Computed values

Ba<sub>9</sub>SrCa<sub>2</sub> (P4/mmm), neutral C in an interstitial position, 24-atom cell | DFT-PBEsol | DOS within ~0.4 eV of E<sub>F</sub>: 1.449 states/eV per atom
L10 AuCu (P4/mmm), Si substituting for Au, 1 in 16 | BEEF-vdW | DOS within ~0.4 eV of E<sub>F</sub>: 0.292 states/eV per atom